Within r2SCAN+U shifted to the HSE06 gap, Rb2CdNiF6 [Fm-3m, cubic] is found to have an E_onset (direct absorption, α = 10/μm) of 7.60 eV, a direct absorption coefficient at 589 nm of 0.00 per μm and an ideal PCE at 0.5 μm absorber thickness (direct transitions only) of 0.0 %. Within r2SCAN shifted to the HSE06 gap, Cs2LiBiF6 [Fm-3m] is found to have an E_onset (direct absorption, α = 10/μm) of 6.84 eV, a direct absorption coefficient at 589 nm of 0.00 per μm and an ideal PCE at 0.5 μm absorber thickness (direct transitions only) of 0.0 %. Within r2SCAN shifted to the HSE06 gap, BaSrYBiO6 [F-43m, cubic] is found to have an E_onset (direct absorption, α = 10/μm) of 4.85 eV, a direct absorption coefficient at 589 nm of 0.00 per μm and an ideal PCE at 0.5 μm absorber thickness (direct transitions only) of 0.0 %. Within r2SCAN+U shifted to the HSE06 gap, Rb2GeVF6 [Fm-3m, cubic] is found to have an E_onset (direct absorption, α = 10/μm) of 6.28 eV, a direct absorption coefficient at 589 nm of 0.00 per μm and an ideal PCE at 0.5 μm absorber thickness (direct transitions only) of 0.8 %. Within r2SCAN shifted to the HSE06 gap, K4CaZn3F12 [Im-3m, cubic] is found to have an E_onset (direct absorption, α = 10/μm) of 8.74 eV, a direct absorption coefficient at 589 nm of 0.00 per μm and an ideal PCE at 0.5 μm absorber thickness (direct transitions only) of 0.0 %. Cu2NiTaO6 [P1, triclinic] was studied in r2SCAN+U shifted to the HSE06 gap, where its E_onset (direct absorption, α = 10/μm) equals 1.82 eV and its ideal PCE at 0.5 μm absorber thickness (direct transitions only) equals 26.4 %. Within r2SCAN shifted to the HSE06 gap, K4CaU3O12 [Im-3m, cubic] is found to have an E_onset (direct absorption, α = 10/μm) of 4.39 eV, a direct absorption coefficient at 589 nm of 0.00 per μm and an ideal PCE at 0.5 μm absorber thickness (direct transitions only) of 0.0 %. Within r2SCAN+U shifted to the HSE06 gap, Rb2SrNiF6 [Fm-3m, cubic] is found to have an E_onset (direct absorption, α = 10/μm) of 6.82 eV, a direct absorption coefficient at 589 nm of 0.00 per μm and an ideal PCE at 0.5 μm absorber thickness (direct transitions only) of 0.0 %.